Calculated properties

Formula	Symmetry	Functional	Bulk modulus B0 [GPa]
Pt₆FeMn	P4/mmm, No. 123	SevenNet-l3i5 (machine-learned potential)	211